We ran LAK + Landauer transport on W at the Σ11 (113)[1-10] STGB in fcc Rh (substitutional solute on the Rh site, 1.19 atoms nm⁻²) (remark: the same calculation in r2SCAN missed its lab check on pure metals' clean boundaries; the solute hardly binds there; the solute's site lies off the boundary plane; may not be converged) and found that its change in specific resistance relative to the clean grain boundary is 0.056 fΩ m², its specific resistance (resistance × area) is 0.242 fΩ m², its mean electron reflection probability is 36.5 % and its Landauer conductance per unit area is 1.510 ×10¹⁵ S/m².
When the reaction Ru(chd)* → Ru* + chd* on Ru(0001) precovered with 1.9 C6H6 per nm² (1.59 nm² cell, chd: 1,3-cyclohexadiene) is calculated with optB88-vdW//rev-vdW-DF2 (remark: this method puts whole depositions too far uphill), the ΔE_rxn (species adsorbed separately) is 0.58 eV.
When gaseous SiHCl2OCHO is calculated with ωB97X-D3(BJ), the molecular dipole moment is 1.41 D.
When the formation of the WHF⁺/H⁻ ion pair in electron collisions with free WH2F molecules is calculated with PBE0-D3(BJ)//ωB97X-D3(BJ) (remark: not checked against measurements), the thermochemical threshold E_th(0 K) is 10.71 eV.
We ran scalar-relativistic r2SCAN on an isolated neutral Ar–Ag atom pair (screened-to-unscreened ratio of the internuclear potential, for the lowest state found) (remark: not checked against measurements) and found that its screening function χ at an internuclear separation of 0.6 Å is 0.0437, its screening function χ at an internuclear separation of 0.7 Å is 0.0305, its screening function χ at an internuclear separation of 0.8 Å is 0.0206, its screening function χ at an internuclear separation of 0.9 Å is 0.0142, its screening function χ at an internuclear separation of 1 Å is 0.00999 and its screening function χ at an internuclear separation of 1.1 Å is 0.00719.
When a Zn atom (bonded to 4 O and 1 H; to 4 O without the defect; 2.01 Å from the defect) at interstitial H (charge -1; as H on metal; nearest metals In at 1.8 Å, Zn at 2.0 Å, Zn at 2.4 Å, Zn at 2.5 Å and In at 3.2 Å) in amorphous InGaZnO4 with a low mass density of 5.24 g cm⁻³ is calculated with r2SCAN (remark: such values missed their lab check; a learned potential made the glass; usually not the lowest form at this charge), the ⁶⁷Zn C_Q is -27.6 MHz and the asymmetry parameter η of the electric field gradient tensor is 0.11.
We ran HSE06 on near-interface oxygen vacancy in a-Al2O3/a-SiO2 (a-SiO2 side, 5.9 Å from interface 1, site with 2 Si nearest neighbors) (remark: one site in one model; not converged with the cell's size; this method missed its lab check) and found that its charge transition level above the a-Al2O3 VBM for +1 → 0, at the fixed geometry of the initial charge state is 5.24 eV, its E_relax after vertical transition (+1 → 0) is 2.79 eV, its charge transition level above the a-Al2O3 VBM for 0 → +1, at the fixed geometry of the initial charge state is 0.09 eV, its E_relax after vertical transition (0 → +1) is 2.36 eV and its mass-weighted distortion ΔQ (+1/0) is 10.9 amu^½ Å.
When the reaction O-H* + Ru(tmm)(CO)3 → O-Ru(CO)3(tmm·H)* (Ru(tmm)(CO)3 = tricarbonyl(trimethylenemethane)ruthenium) at a full inhibitor layer of ethanol (bound by EtOH + OH* → C2H5O* + H2O; 4.1 per nm²), less one molecule per cell, on non-crystalline TiO2 with 4.1 surface OH groups per square nanometer (1.46 nm² supercell, gas pressure 10 Pa) is calculated with transition-state theory on r2SCAN+rVV10 (remark: not checked against measurements; one patch of a glass that a learned potential made; with estimated vibrations), the Arrhenius activation energy of the reaction from the adsorbed state at 250 °C is 1.31 eV, the base-10 logarithm of the Arrhenius A factor for reaction from the adsorbed precursor state in s⁻¹ at 250 °C is 12.6, the log10 of the first-order rate constant for reaction of the adsorbed species, in s⁻¹, at 250 °C is -0.1, the log10 of the rate constant of the reverse reaction in s⁻¹ at 250 °C is 2.4 and the log10 of the site-normalised forward rate (s⁻¹) at 250 °C, reverse step neglected is -8.5.